[r²SCAN] amorphous In-Ga-O with In:Ga = 2:1, O atom (of a hydroxyl; neighbours In at 2.12 Å (which has 6 O), In at 2.17 Å (6 O), In at 2.34 Å (6 O); H at 0.998 Å; 1.0 Å from the defect) at interstitial H (charge +1; as a hydroxyl; nearest metals In at 2.4 Å, In at 2.4 Å, In at 2.7 Å, Ga at 2.7 Å and Ga at 2.9 Å) (remark: not checked against measurements; a learned potential made the glass; without the cell's charged background, about 0.2 eV higher per unit of positive charge; with the core hole its sign may differ): initial-state O 1s core-level binding energy shift relative to the O average in the defect-free film = 0.91 eV, initial-state chemical shift of the O 1s XPS binding energy from the same atom's defect-free value = 1.21 eV
[r²SCAN] amorphous 2:3:1 indium-gallium-zinc oxide, O atom (bonded to 1 In, 1 Ga and 1 Zn; 2.93 Å from the defect) at interstitial H (charge -1; as a hydroxyl; nearest metals Ga at 2.3 Å, Ga at 2.4 Å, In at 2.7 Å, In at 2.8 Å and In at 3.0 Å) (remark: not checked against measurements; a learned potential made the glass; metals trap two of the electrons, and in HSE06 such forms are almost never as stable as charge +1; includes a lasting rearrangement of the glass; without the cell's charged background, about 0.2 eV higher per unit of positive charge; with the core hole its sign may differ): initial-state O 1s core-level binding energy shift relative to the O average in the defect-free film = -0.19 eV, initial-state chemical shift of the O 1s XPS binding energy from the same atom's defect-free value = -0.14 eV
[r²SCAN] amorphous 1:4:1 indium-gallium-zinc oxide, O atom (bonded to 1 In, 2 Ga and 1 Zn; 3.78 Å from the defect) at interstitial H (charge +1; as a hydroxyl; nearest metals Ga at 2.3 Å, Ga at 2.4 Å, Zn at 2.5 Å, Zn at 2.6 Å and Ga at 3.1 Å) (remark: not checked against measurements; a learned potential made the glass; without the cell's charged background, about 0.2 eV higher per unit of positive charge; with the core hole its sign may differ): initial-state O 1s core-level binding energy shift relative to the O average in the defect-free film = 0.68 eV, initial-state chemical shift of the O 1s XPS binding energy from the same atom's defect-free value = 0.26 eV
[r²SCAN] InGaZnO₄ in a low-density amorphous state at 5.53 g/cm³, O atom (bonded to 2 In and 1 Zn; 3.32 Å from the defect) at an O vacancy with one H 2.5 Å away (charge -1; as H on metal; the missing O was bonded to 4 In; the metals nearest to the vacant site are In at 1.9 Å, In at 2.0 Å, In at 2.5 Å, In at 2.7 Å and Ga at 3.6 Å) (remark: not checked against measurements; a learned potential made the glass; metals trap two of the electrons, and in HSE06 such forms are almost never as stable as charge +1; includes a lasting rearrangement of the glass; without the cell's charged background, about 0.2 eV higher per unit of positive charge; with the core hole its sign may differ): initial-state O 1s core-level binding energy shift relative to the O average in the defect-free film = -0.46 eV, initial-state chemical shift of the O 1s XPS binding energy from the same atom's defect-free value = -0.21 eV
[r²SCAN] amorphous 3:2:1 indium-gallium-zinc oxide, O atom (bonded to 2 In and 1 Ga; to 2 In and 2 Ga without the defect; 3.67 Å from the defect) at interstitial H (charge +1; as a hydroxyl; nearest metals Ga at 2.3 Å, Zn at 2.5 Å, Ga at 2.7 Å, In at 2.7 Å and Ga at 3.0 Å) (remark: not checked against measurements; a learned potential made the glass; without the cell's charged background, about 0.2 eV higher per unit of positive charge; with the core hole its sign may differ): initial-state O 1s core-level binding energy shift relative to the O average in the defect-free film = -0.10 eV, initial-state chemical shift of the O 1s XPS binding energy from the same atom's defect-free value = 0.05 eV
[r²SCAN] amorphous In-Zn-O with In:Zn = 2:1, O atom (bonded to 2 In and 2 Zn; 3.42 Å from the defect) at interstitial H (charge -1; as a hydroxyl; nearest metals Zn at 2.4 Å, In at 2.6 Å, In at 2.7 Å, Zn at 2.8 Å and In at 2.9 Å) (remark: not checked against measurements; a learned potential made the glass; it may ionize in a larger cell; metals trap two of the electrons, and in HSE06 such forms are almost never as stable as charge +1; includes a lasting rearrangement of the glass; without the cell's charged background, about 0.2 eV higher per unit of positive charge; with the core hole its sign may differ): initial-state O 1s core-level binding energy shift relative to the O average in the defect-free film = 0.31 eV, initial-state chemical shift of the O 1s XPS binding energy from the same atom's defect-free value = 0.20 eV